Calculated properties

Compound & Space group & System & measured & Functional & Remark & Result \\
\hline
Mg6AgIn3 & P21/m & - & - & r2SCAN+rVV10 & - & density 4.64 g/cm³; energy above competing phases 37 meV/atom; cohesive energy 2.31 eV/atom; states at Fermi level 0.36 per eV per atom \\
LuGaO3 & P63cm & - & - & G0W0 with spin-orbit coupling & - & calculated band gap 5.02 eV \\
Ag$_{2}$AlBS$_{4}$ & I$\bar{4}$, No. 82 & - & - & r2SCAN+rVV10 & - & lattice thermal conductivity in its best direction at 300 K by the Boltzmann equation in r2SCAN 1.29 W/(m K); rise in the lattice thermal conductivity in r2SCAN with dispersion forces at 300 K with one isotope of each element 1.18 % \\
Mn3Pd7 & C2/m & (30-1) surface & - & r²SCAN & - & work function 4.58 eV \\
NbFe$_{4}$Al$_{8}$ & I4/mmm, No. 139 & - & - & r²SCAN & - & shear modulus 90 GPa; Young's modulus 221 GPa \\
NaInCl$_{4}$ & P2/c, No. 13 & - & - & r2SCAN+rVV10 & - & net moment 0.00 μB per atom \\
defect chalcopyrite CdAl$_{2}$Te$_{4}$ & - & - & - & r2SCAN with independent particles and HSE06's gap, where absorption reaches 1 per μm & by direct transitions alone, 0.25 eV above the indirect gap & photon energy at which absorption reaches 1 per μm 2.72 eV \\
Sr$_{3}$Y(BO$_{3}$)$_{3}$ & R$\bar{3}$, No. 148 & - & - & HSE06 & - & calculated band gap 6.26 eV \\
β-ThSi$_{2}$ & - & - & density = 7.828 g/cm³ (hexagonal, X-ray) & r²SCAN & - & density 7.81 g/cm³; energy above competing phases -30 meV/atom; cohesive energy 5.72 eV/atom; states at Fermi level 0.43 per eV per atom \\
Ga$_{2}$Se$_{5}$ & I4/m, No. 87 & (121) facet & - & r²SCAN & - & surface energy 0.23 J/m² \\
ordered Mg$_{0.2}$Cd$_{0.8}$Se & I$\bar{4}$, No. 82 & temperature: 300, mass of: Se, mass: 32.1 & - & Boltzmann equation in r2SCAN+rVV10, with Se's mass set to 32.1 & - & mean lattice thermal conductivity at 300 K by the Boltzmann equation in r2SCAN, with one element's mass changed 5.20 W/(m K); lattice thermal conductivity in its best direction at 300 K by the Boltzmann equation in r2SCAN, with one element's mass changed 5.56 W/(m K); lattice thermal conductivity in its worst direction at 300 K by the Boltzmann equation in r2SCAN, with one element's mass changed 4.47 W/(m K); ratio of the best direction's lattice thermal conductivity to the worst's at 300 K by the Boltzmann equation in r2SCAN, with one element's mass changed 1.24; mean lattice thermal conductivity with one isotope of each element at 300 K by the Boltzmann equation in r2SCAN, with one element's mass changed 5.29 W/(m K); mean width of the phonons, as a share of their frequency, at 300 K by the Boltzmann equation in r2SCAN, with one element's mass changed 1.27 % \\
K$_{3}$V$_{3}$O$_{8}$ & P$\bar{3}$m1, No. 164 & - & - & r2SCAN+U & - & energy of formation -2.45 eV per atom \\
Mg2ZnN2 & I4/mmm & - & - & Boltzmann equation in the hybrid HSE06 & - & share of the lattice thermal conductivity that is tunnelling between modes at 300 K by the Boltzmann equation in HSE06 0.32 %; ratio of the best direction's lattice thermal conductivity to the worst's at 300 K by the Boltzmann equation in HSE06 1.03; lattice thermal conductivity in HSE06 at 300 K in the worst direction 46.3 W/(m K); mean width of the phonons, as a share of their frequency, at 300 K by the Boltzmann equation in HSE06 0.67 %; mean lattice thermal conductivity at 300 K by the Boltzmann equation in HSE06 47.29 W/(m K) \\
hexagonal Bi$_{2}$Ge$_{2}$Te$_{5}$ & - & gap: HSE06, wavelength: 193, thickness: 500 & - & r2SCAN+D4 with independent particles and HSE06's gap, at long wavelengths & - & long-wave refractive index by independent particles 5.65; long-wave birefringence by independent particles 0.259 \\
Zr$_{3}$SbN & Cmcm, No. 63 & - & - & r²SCAN & - & plasma energy in r2SCAN 2.83 eV; resistivity at 300 K of a square wire 8 nm wide in r2SCAN 64.5 μΩ cm; phonon-limited resistivity at 77 K by Ziman's formula in r2SCAN 8.20 μΩ cm; Drude lifetime of the electrons at 300 K 10.5 fs; rise of the phonon-limited resistivity with temperature at 300 K in r2SCAN 0.379 % per K; ratio of the highest to the lowest resistivity by direction in r2SCAN 2.21 \\
CsSn$_{6}$Te$_{8}$ & P$\bar{3}$, No. 147 & (11$\bar{2}$1) facet & - & r2SCAN+rVV10 & - & work function 4.35 eV \\